First-principles data

PBE0-D3(BJ)/SMD//B3LYP-D4 predicts that Si-O scission by HF(aq) in Si(OH)₃-OSn(OH)₃ (Sn silicate cluster) (3 extra explicit H2O, [etchant] = 1 M, associative pathway) (remark: this method missed its lab check; the metal has fewer neighbors than in many solids, so may react far more easily than its film; the metal may hold too few waters; forms with a further bridge, which can be much lower, were left out) has a Gibbs free energy barrier at 25 °C (largest rise from the reactants or any preceding minimum) of 46.3 kJ mol⁻¹ and a log10 of the Eyring rate constant per bond (s⁻¹) at 25 °C and 1 M etchant of 4.7.